DFT results

Q: What does r²SCAN shifted to the HSE06 gap give for trigonal Ca1 Ge1 O6 W1 (space group P-31c, no. 163)?
A: The static refractive index n(0) is 2.03, the optical dielectric constant is 4.10, the refractive index n (λ = 589 nm) is 2.08, the Δn(λ → ∞) is 0.127, the Δn at 589 nm is 0.141 and the Abbe value is 25.

Task: estimate the r²SCAN+rVV10 result for Cs3RbNa2As2 (space group P3m1).
Answer: electron density-of-states effective mass 0.18 m_e, electron effective density of states (Nc) at 300 K 2e+18 cm^-3, spacing of the two lowest CBs 1.61 eV, m_h* 4.1 m_e, effective hole mass for density of states calculations 6.2 m_e and effective DOS N_v (T = 300 K) 3.9e+20 cm^-3